According to RPBE, Al at the (10-12)[1-210] symmetric tilt grain boundary of hcp Ru (one solute atom per 0.69 nm²) (remark: the same calculation in r2SCAN missed its lab check) has a segregation energy at the preferred site with respect to the substitutional position in bulk Ru (negative = exothermic) of -0.54 eV.
At the RPBE level, the fcc Cu(111) / B20 PdAl(001) junction (listed from the bottom up, matched at 17:4 surface cells, strained by up to 1.7%, each crystal's close-packed rows turned from the last one's by 5°) (remark: the same calculation in r2SCAN missed its lab check; an idealized interface) shows a W_a for PdAl over Cu of 1.68 J m⁻².
At the r2SCAN meta-GGA level, an O atom (bonded to 3 In; 3.67 Å from the defect) at an O vacancy holding two H (charge +2; as one H on metal and a hydroxyl; the missing O was bonded to 2 In, 1 Ga and 1 Zn; nearest metals Ga at 2.0 Å, In at 2.2 Å, Zn at 2.5 Å, In at 2.5 Å and Zn at 3.2 Å) in amorphous-phase InGaZnO4 (remark: not checked against measurements; a learned potential made the glass; without the cell's charged background, about 0.2 eV higher per unit of positive charge; with the core hole its sign may differ) shows an O 1s binding energy shift without final-state effects, relative to the O average in the defect-free film of -0.19 eV and an initial-state oxygen 1s core-electron binding energy minus that of the same atom without the defect of 0.12 eV.
According to optB88-vdW//r²SCAN+rVV10, the reaction aniline → NHPh* + H* (by N-H scission, opening one of the surface's Si-O bonds) on (101)-oriented α-cristobalite SiO2 capped with 4.9 OCH3 per nm² of surface (1.63 nm² cell) (remark: not checked against measurements) has a final-state energy with products adsorbed, relative to reactants at infinite separation of 0.79 eV.
At the RPBE//rev-vdW-DF2 level, the reaction Ti(N(CH3)2)2(Cp)* → Ti(N(CH3)2)2* + (Cp)* on Al-terminated γ-TiAl(110) (remark: this method puts whole depositions too far uphill; may include the slab's own magnetism) shows a ΔE_rxn (species adsorbed separately) of 0.26 eV.
At the PBE0-D3(BJ) level, gaseous Al(C2H5)2F shows a bond length between the central Al atom and the ligand C atom of 1.951 Å, a bond length between the central Al atom and the ligand F atom of 1.661 Å, an IAO atomic charge at the Al center of 1.34 e and an atoms-in-molecules (AIM) charge of the central Al of 2.35 e.
According to DD-PBE0, H interstitial in amorphous Ga-Zn-O (Ga:Zn = 5:1) (remark: a learned potential made the glass; not checked against measurements) has a standard deviation over sites of the (+1/-1) transition level (only hydride configurations counted for charge -1) of 0.20 eV.
At the optB88-vdW//rev-vdW-DF2 level, an adlayer of NH3 on Si-terminated MnP-type RhSi(011) (axes b < a < c) (1.58 nm² cell) (remark: not checked against measurements) shows an adsorption energy per adsorbate averaged over the adlayer, 0.6 per square nanometre, negative if bound of -1.14 eV, an adsorption energy per adsorbate averaged over the adlayer, 2.5 per square nanometre, negative if bound of -0.97 eV and an adsorption energy per adsorbate averaged over the adlayer, 3.8 per square nanometre, negative if bound of -0.79 eV.
At the r²SCAN+rVV10 level, AlMe2Cl adsorbed on bare monoclinic ZrO2(001) (coverage 0.93 per nm², intact) (remark: not checked against measurements; the surface is metastable, as it has a lower form; at best metastable, as a reacted form is lower in r2SCAN+rVV10; a bond of the surface opens) shows an adsorption energy referenced to half a gas-phase [AlMe2Cl]2 molecule of -2.51 eV.
According to r²SCAN+rVV10, dicarbonyl(methylcyclopentadienyl)(nitrosyl)molybdenum adsorbed on a full inhibitor layer of bis(dimethylamino)dimethylsilane (bound by SiMe2(NMe2)2 → SiC6H17N2* + ½ H2; 2.0 per nm²), less one molecule per cell, on clean molybdenum (110) surface (1.54 nm² cell) (remark: the adsorbed molecule has taken so much charge that it has all but reacted) has a minimum interatomic distance between C of the adsorbed molecule and Mo of the substrate surface of 2.17 Å, a minimum interatomic distance between N of the adsorbed molecule and Mo of the substrate surface of 2.11 Å, a precursor Mo height above the top non-hydrogen atom of the undisturbed layer of -2.4 Å and a net molecular charge in the adsorbed state (Bader partitioning) of -3.41 e.
At the ωB97X-D3(BJ) level, gaseous Si(SiH3)Cl3⁺ (doublet, cation of: trichloro(silyl)silane) shows a Hirshfeld charge of the silicon centre of 0.39 e, a Hirshfeld charge on SiH3 of 0.43 e, a partial charge per Cl atom (Hirshfeld) of 0.06 e, a Hirshfeld spin population on the central Si atom of 0.26, a Hirshfeld spin on the silyl ligand of 0.45 and a Hirshfeld atomic spin population of each Cl of 0.10.
According to HSE06 hybrid DFT, Zr5GaSn3 [P63/mcm, No. 193] (r2SCAN structure) has a resistivity–mean free path product for transport along a, constant-λ approximation of 34.8 ×10⁻¹⁶ Ω m², a ρ₀λ product along c (constant mean free path approximation) of 13.1 ×10⁻¹⁶ Ω m² and a ratio λ/⟨σ⟩ of mean free path to direction-averaged conductivity (constant λ) of 22.5 ×10⁻¹⁶ Ω m².